{"compound": "B2Al5As4Bi3", "space_group": "R3m", "system": "at 2 GPa", "method": "DFT-PBEsol", "density of states within about 0.4 eV of the Fermi energy [states/eV per atom]": 0.159}
{"compound": "Co₂O", "space_group": "Pnnm, orthorhombic", "system": "keeping the Co₂N lattice", "method": "MS0", "remark": "doubtful: the cell isn't fully relaxed", "density of states within about 0.4 eV of the Fermi energy [states/eV per atom]": 0.557, "spin polarization P close to the Fermi level [%]": -77.10, "max. atomic spin moment ms [μ_B]": 2.001}
{"compound": "Mg4Ag4Bi3Sb", "space_group": "I4mm", "method": "DFT-PBEsol", "density of states within about 0.4 eV of the Fermi energy [states/eV per atom]": 0.221, "Voigt–Reuss–Hill shear modulus [GPa]": 10.39, "E_Hill [GPa]": 29.36, "C11 [GPa]": 63.03, "C12 [GPa]": 50.39, "C13 [GPa]": 50.32}
{"compound": "TiCoSi", "space_group": "Pnma", "system": "+1% uniaxial strain along [100]", "method": "vdW-DF3-opt2", "density of states within about 0.4 eV of the Fermi energy [states/eV per atom]": 0.758}
{"compound": "Ni2N", "space_group": "Pbcn", "method": "HSE03", "density of states within about 0.4 eV of the Fermi energy [states/eV per atom]": 0.516}
{"compound": "Hf₄Ca₃SrSb₈", "space_group": "R3̄m, rhombohedral", "method": "DFT-r2SCAN", "density of states within about 0.4 eV of the Fermi energy [states/eV per atom]": 0.191}
{"compound": "AlCr₅V₆", "space_group": "Immm, orthorhombic", "method": "DFT-HSE06", "density of states within about 0.4 eV of the Fermi energy [states/eV per atom]": 0.659}
{"compound": "half-Heusler BiPdGd", "method": "SCAN+rVV10", "density of states within about 0.4 eV of the Fermi energy [states/eV per atom]": 0.060, "spin polarization P close to the Fermi level [%]": 24.58, "max. atomic spin moment ms [μ_B]": 6.908}
{"compound": "V₂HfC₂", "space_group": "C2/m, monoclinic", "system": "atomic ordering with Immm symmetry", "method": "DFT-PBEsol", "density of states within about 0.4 eV of the Fermi energy [states/eV per atom]": 0.385}
{"compound": "CuLa₄O₇", "space_group": "C2/m, monoclinic", "system": "[100] axis strained uniaxially by +1.6%", "method": "DFT-PBEsol", "density of states within about 0.4 eV of the Fermi energy [states/eV per atom]": 0.064, "E(ε) − E(0) [meV atom⁻¹]": 1.513, "tension-positive uniaxial stress [GPa]": 2.094}
{"compound": "Co₂Ti₂SiGe", "space_group": "Pmc2₁, orthorhombic", "system": "Pmc21 chemical order, 25% hetero-pairs", "method": "DFT-HSE06", "density of states within about 0.4 eV of the Fermi energy [states/eV per atom]": 0.503}
{"compound": "AlCdZnRh₄Ti", "space_group": "P4mm, tetragonal", "system": "[001] axis strained uniaxially by +1%", "method": "DFT-PBEsol", "density of states within about 0.4 eV of the Fermi energy [states/eV per atom]": 0.289, "E(ε) − E(0) [meV atom⁻¹]": 0.596, "tension-positive uniaxial stress [GPa]": 1.527}
{"compound": "Al₂GaFe₅", "space_group": "I4/mmm, tetragonal", "method": "DFT-PBEsol", "density of states within about 0.4 eV of the Fermi energy [states/eV per atom]": 1.035, "spin polarization P close to the Fermi level [%]": -28.38, "max. atomic spin moment ms [μ_B]": 2.173}
{"compound": "Cu₂Ni₉Fe", "space_group": "P4/mmm, tetragonal", "system": "[001] axis strained uniaxially by -2.4%", "method": "mTASK", "density of states within about 0.4 eV of the Fermi energy [states/eV per atom]": 0.838, "spin polarization P close to the Fermi level [%]": -67.41, "max. atomic spin moment ms [μ_B]": 3.310}
{"compound": "tetragonal Cu₃Ba₂YO₆", "method": "mBEEF", "remark": "doubtful", "density of states within about 0.4 eV of the Fermi energy [states/eV per atom]": 0.325}
{"compound": "Ga₃Pu", "space_group": "Pm3̄m, cubic", "method": "DFT (LDA)", "density of states within about 0.4 eV of the Fermi energy [states/eV per atom]": 1.070, "Voigt–Reuss–Hill shear modulus [GPa]": 65.64, "E_Hill [GPa]": 160.5, "max. atomic spin moment ms [μ_B]": 4.735, "Hill-averaged Poisson ratio": 0.223, "longitudinal acoustic velocity (polycrystalline average) [km/s]": 4.175}
{"compound": "WMoN₂", "space_group": "P6̄m2, hexagonal", "method": "SCAN", "density of states within about 0.4 eV of the Fermi energy [states/eV per atom]": 0.544}
{"compound": "ZnCo₆Mn₅", "space_group": "Cmmm, orthorhombic", "method": "DFT-PBEsol", "remark": "doubtful", "density of states within about 0.4 eV of the Fermi energy [states/eV per atom]": 0.847}
{"compound": "Pd₆FeHf", "space_group": "P4/mmm, tetragonal", "method": "DFT-PBEsol", "remark": "not the ground state; doubtful: the average over energy may be far from the value at the Fermi level itself, and can even change the other way", "density of states within about 0.4 eV of the Fermi energy [states/eV per atom]": 0.666}
{"compound": "CoNiAlSi2", "space_group": "Cm", "method": "DFT-HSE06", "density of states within about 0.4 eV of the Fermi energy [states/eV per atom]": 0.174}
{"compound": "VTiO₄", "space_group": "Pmn2₁, orthorhombic", "method": "DFT-r2SCAN", "density of states within about 0.4 eV of the Fermi energy [states/eV per atom]": 0.248, "spin polarization P close to the Fermi level [%]": 99.97, "Voigt–Reuss–Hill shear modulus [GPa]": 47.77, "E_Hill [GPa]": 119.5, "max. atomic spin moment ms [μ_B]": 0.918, "Hill-averaged Poisson ratio": 0.250}
{"compound": "Rh2Pt2Ni3Al7", "space_group": "P4/mmm", "method": "DFT-HSE06", "density of states within about 0.4 eV of the Fermi energy [states/eV per atom]": 0.267}
{"compound": "AgRhP₂O₈", "space_group": "C2/m, monoclinic", "system": "biaxially strained by +1% in the (001) plane", "method": "MS-PBEl", "density of states within about 0.4 eV of the Fermi energy [states/eV per atom]": 0.433, "spin polarization P close to the Fermi level [%]": -16.64, "max. atomic spin moment ms [μ_B]": 0.361}
{"compound": "V2Pt2Se5Te3", "space_group": "P3m1", "method": "r²SCAN+rVV10", "remark": "doubtful: the average over energy may be far from the value at the Fermi level itself, and can even change the other way", "density of states within about 0.4 eV of the Fermi energy [states/eV per atom]": 0.473}
{"compound": "PtSnZrSe₃Te₃", "space_group": "Cm, monoclinic", "system": "+2.4% (100) biaxial strain, out-of-plane dimension fixed", "method": "r²SCAN+D3(BJ)", "density of states within about 0.4 eV of the Fermi energy [states/eV per atom]": 0.185, "E(ε) − E(0) [meV atom⁻¹]": 12.30, "direction-averaged in-plane stress σip (positive for tension) [GPa]": 2.950}
{"compound": "Mn₂SrN₃", "space_group": "Cmcm, orthorhombic", "method": "TM", "density of states within about 0.4 eV of the Fermi energy [states/eV per atom]": 0.579}
{"compound": "Fe₈Nb₃Ta", "space_group": "R3m, rhombohedral", "system": "spin-unpolarized", "method": "mBEEF", "density of states within about 0.4 eV of the Fermi energy [states/eV per atom]": 1.515}
{"compound": "Sn₂Co₄CuMn", "space_group": "P4/mmm, tetragonal", "system": "biaxially strained by -0.75% in the (001) plane", "method": "DFT-HSE06", "remark": "doubtful: the cell isn't fully relaxed", "density of states within about 0.4 eV of the Fermi energy [states/eV per atom]": 0.311, "spin polarization P close to the Fermi level [%]": -24.93, "max. atomic spin moment ms [μ_B]": 4.042, "E(ε) − E(0) [meV atom⁻¹]": 0.499, "direction-averaged in-plane stress σip (positive for tension) [GPa]": -0.191}
{"compound": "Ni₆Pd₅Co", "space_group": "Pmm2, orthorhombic", "method": "vdW-DF2", "density of states within about 0.4 eV of the Fermi energy [states/eV per atom]": 1.584, "spin polarization P close to the Fermi level [%]": -54.50, "max. atomic spin moment ms [μ_B]": 1.781}
{"compound": "Co₈Nb₃Ti", "space_group": "P3m1, trigonal", "method": "vdW-DF", "density of states within about 0.4 eV of the Fermi energy [states/eV per atom]": 1.455, "spin polarization P close to the Fermi level [%]": -5.77, "max. atomic spin moment ms [μ_B]": 0.540}
{"compound": "HfPd6Al", "space_group": "Amm2", "method": "OFR2", "density of states within about 0.4 eV of the Fermi energy [states/eV per atom]": 0.498}
{"compound": "TaSn4S8Se2", "space_group": "P3m1", "method": "r²SCAN+rVV10", "density of states within about 0.4 eV of the Fermi energy [states/eV per atom]": 0.166}